Crystal, Symmetry, Functional, Result
SrReTeO6, P312, r2SCAN meta-GGA, formation energy -1.82 eV/atom
trigonal Mg₂Cd₆S₇Se, #156, SevenNet-0 (machine-learned potential), formation energy -0.82 eV/atom
tetragonal Sc₃Cu₂Li, #123, DFT (PBEsol), bulk modulus 55 GPa
trigonal CuLi₂IrH₆, #164, DSH, computed smallest direct gap 4.432 eV